Calculated properties

crystal & space group & functional & volume [Å³/atom] \\
\hline
MgZnGeSi2O8 & #8 & SevenNet-l3i5 (machine-learned potential) & 11.1 \\